DFT results

formula	case	method	remark	segregation energy from the same sort of site in bulk TiSi2 (negative if bound) (most stable site) [eV]
P on the Si sublattice at the (011) twin in C54 TiSi2	areal solute density 0.88 atoms/nm², lattice parameters ordered a < b < c	DFT (PBEsol)	not checked against measurements; the solute's site lies off the boundary plane	0.04